Ni2Pt9CuZn3Al (Pmmm), (101) surface by RPBE => ΔE_ads of undissociated H2O at the RPBE level -0.26 eV
AgPd7O12 (P2/m), (001) surface by RPBE => ΔE_ads of undissociated H2O at the RPBE level -0.09 eV